In5Ga2As7 (#119) was studied in DFT-HSE06, where its heat of formation equals -0.37 eV atom⁻¹.

Within DFT-PBEsol, Cs3RbS2 (#115) is found to have a heat of formation of -1.07 eV atom⁻¹.

CuIn4AlTe8 (#111) was studied in DFT (LDA), where its heat of formation equals -0.27 eV atom⁻¹.

Within AM05, Zr3Ta3SiAs2 (#189) (remark: doubtful: it includes the strain energy of another functional's geometry) is found to have a heat of formation of -0.76 eV atom⁻¹.

Within DFT-HSE06, Cu3AsTe4 (#121) (remark: doubtful: it includes the strain energy of another functional's geometry) is found to have a heat of formation of -0.12 eV atom⁻¹.

LiSrSb (#129) was studied in r2SCAN+D3(BJ) (remark: doubtful: it includes the strain energy of another functional's geometry), where its heat of formation equals -1.14 eV atom⁻¹.

Zr3Au2Ga (P4/mmm) was studied in DFT-r2SCAN, where its heat of formation equals -0.57 eV atom⁻¹.

Within SOGGA, V3ReW2P6 (#162) is found to have a heat of formation of -0.72 eV atom⁻¹.

TiNbMoAl (#99) was studied in r2SCAN+SOC, where its heat of formation equals -0.32 eV atom⁻¹.

Sr4AsSe2I (#10) was studied in MS2 (remark: doubtful: it includes the strain energy of another functional's geometry), where its heat of formation equals -1.84 eV atom⁻¹.

MgGa2Se4 (#111) was studied in PET-OMAD-S+D3(BJ) (machine-learned potential), where its heat of formation equals -0.71 eV atom⁻¹.

Within DFT-HSE06, Rh2NiCu4 (I4/mmm) (remark: doubtful: the cell isn't fully relaxed) is found to have a heat of formation of 0.18 eV atom⁻¹.

Within TPSS, SrN6 (#70) (remark: doubtful: it includes the strain energy of another functional's geometry) is found to have a heat of formation of -0.11 eV atom⁻¹. Experiment gives SrN6 (Fddd) a formation enthalpy of 1.7 kcal/mol.

Ta2PtAl3 (#166) was studied in RPA@r2SCAN, where its heat of formation equals -0.61 eV atom⁻¹.

Ba2ZrTiO6 (#225) was studied in OFR2, where its heat of formation equals -3.37 eV atom⁻¹.

Within r2SCAN+SOC, WZrTa2Ge2 (I4mm) is found to have a heat of formation of -0.24 eV atom⁻¹.

Within DFT-PBEsol, MgAuF4 (#14) is found to have a heat of formation of -2.07 eV atom⁻¹.

Within DFT-HSE06, HgBe3S2Te2 (#160) is found to have a heat of formation of -0.59 eV atom⁻¹.

Within DFT-HSE06, ZnInAlTe4 (#82) is found to have a heat of formation of -0.55 eV atom⁻¹.

Within PET-OMat-S (machine-learned potential), PbHgSSe (#156) is found to have a heat of formation of -0.34 eV atom⁻¹.

Within DFT-r2SCAN, Ga2In2TeS3Se2 (#1) is found to have a heat of formation of -0.67 eV atom⁻¹.

Within DFT-r2SCAN, MoRu2Ni (P-6m2) is found to have a heat of formation of 0.16 eV atom⁻¹.

CuCdAlS3 (#8) was studied in MACE-MPA-0 (machine-learned potential), where its heat of formation equals -0.73 eV atom⁻¹.

Ga2AlAs3 (#164) was studied in MS1, where its heat of formation equals -0.08 eV atom⁻¹.